Calculated properties

PdBi3 [Im-3], neutral palladium vacancy (V(Pd)) | r2SCAN | change of the net moment by a vacancy 0.00 μB
Sc2Pd3Sn [P-3m1], neutral Pd vacancy | r2SCAN | change of the net moment by a vacancy 0.00 μB